Crystal & Space group & Case & Functional & Remark & Result \\
\hline
HNiOF & R3m & spins up-up-down-down & HSE06 hybrid DFT & - & maximum site-projected spin moment 1.738 μ_B; relative energy E$_{rel}$ (ferromagnetic start = 0) 6.265 meV per Ni atom \\
NbCo5PtAl & Amm2 & - & DFT-LDA & - & DOS within ~0.2 eV of E$_F$ 1.272 states/eV per atom; spin polarisation of the electronic states near the Fermi level -48.22 %; maximum site-projected spin moment 1.079 μ_B \\
CrNi2AuN & P4/mmm & - & DFT (PBEsol) & not the ground state & average volume per atom 11 Å³ per atom \\
Pd$_3$Al & Pm$\bar{3}$m & on the lattice of Pd3Sn & DFT (PBEsol) & - & second-order elastic constant C$_{44}$ 60.68 GPa; VRH Poisson's ratio 0.336; longitudinal sound velocity v$_l$ (polycrystalline) 4.284 km s⁻¹; transverse elastic wave velocity in the polycrystal 2.130 km s⁻¹; elastic-constant Debye temperature T$_D$ 284.2 K \\